DFT results

tetragonal PuB4 (plutonium tetraboride) in #127 by r2SCAN meta-GGA -> ρλ figure of merit along the worst transport axis 162 ×10⁻¹⁶ Ω m²